Computed values

compound, case, functional, remark, result
amorphous SiO2 with 4.1×10¹⁴ OH/cm², "reaction O-H* + Mo(cht)(CO)3 → O-Mo(CO)3(cht·H)* (Mo(cht)(CO)3 = tricarbonyl(cycloheptatriene)molybdenum) at a full inhibitor layer of acetic acid (bound by AcOH + OH* → C2H3O2* + H2O; 3.4 per nm²), less one molecule per cell,, surface cell area 1.45 nm², p = 10 Pa", transition-state theory on HSE06-D3(BJ)//r²SCAN+rVV10, "not checked against measurements; one patch of a glass that a learned potential made; the product can fall back, so it assumes a further step that takes 1 s; the slab has a lower form; with estimated vibrations", "log10 of the net rate per site in s⁻¹ at 150 °C, for this reaction in the absence of competing ones -10.9; log10 of the net rate per site in s⁻¹ at 250 °C, for this reaction in the absence of competing ones -11.5; log10 of the net rate per site in s⁻¹ at 350 °C, for this reaction in the absence of competing ones -11.9"
amorphous Al2O3 with 7.2×10¹⁴ OH/cm², "reaction O-H* + MoO2Cl2 → O-MoO2Cl* + HCl at a full inhibitor layer of ethanethiol (bound by EtSH + OH* → C2H5S* + H2O; 4.5 per nm²), less one molecule per cell,, surface cell area 1.11 nm², p = 10 Pa", transition-state theory on rev-vdW-DF2//r²SCAN+rVV10, not checked against measurements; one patch of a glass that a learned potential made; the slab has a lower form; with estimated vibrations, "log10 of the net rate per site in s⁻¹ at 250 °C, for this reaction in the absence of competing ones 3.2; log10 of the net rate per site in s⁻¹ at 400 °C, for this reaction in the absence of competing ones 2.2; log10 of the net rate per site in s⁻¹ at 550 °C, for this reaction in the absence of competing ones 1.7"
non-crystalline Si3N4 with 4.3 surface NH2 and 4.3 surface NH per square nanometer, "reaction Ru(tmm)(CO)3 → Ru(tmm)(CO)2* + CO (Ru(tmm)(CO)3 = tricarbonyl(trimethylenemethane)ruthenium) at a full inhibitor layer of methanesulfonic acid (bound by MeSO3H + NH2* → CH3SO3* + NH3; 3.4 per nm²), surface cell area 1.16 nm², p = 10 Pa", transition-state theory on HSE06-D3(BJ)//r²SCAN+rVV10, "not checked against measurements; from a constrained structure, not a true saddle; its edge-sharing tetrahedra may be unusually reactive; one patch of a glass that a learned potential made; the final products' energy is unknown; the slab has a lower form; with estimated vibrations", "log10 of the net rate per site in s⁻¹ at 150 °C, for this reaction in the absence of competing ones -39.4; log10 of the net rate per site in s⁻¹ at 250 °C, for this reaction in the absence of competing ones -31.9; log10 of the net rate per site in s⁻¹ at 350 °C, for this reaction in the absence of competing ones -26.8"
amorphous TiO2 with 4.1×10¹⁴ OH/cm², "reaction O-H* + HfCl4 → O-HfCl3* + HCl at a full inhibitor layer of bis(dimethylamino)dimethylsilane (bound by SiMe2(NMe2)2 + H* → SiC4H12N* + C2H7N; 2.0 per nm²), less one molecule per cell,, surface cell area 1.46 nm², p = 10 Pa", transition-state theory on rev-vdW-DF2//r²SCAN+rVV10, "not checked against measurements; from a constrained structure, not a true saddle; one patch of a glass that a learned potential made; with estimated vibrations", "log10 of the net rate per site in s⁻¹ at 150 °C, for this reaction in the absence of competing ones 4.2; log10 of the net rate per site in s⁻¹ at 250 °C, for this reaction in the absence of competing ones 4.1; log10 of the net rate per site in s⁻¹ at 350 °C, for this reaction in the absence of competing ones 4.1"